DFT results

[the study of adsorption in HSE06 (starting from r²SCAN's structures)] monoclinic GaAlO₃ in P2/c, (101̄) facet, slab: large: E_ads of OH (HSE06) = 1.48 eV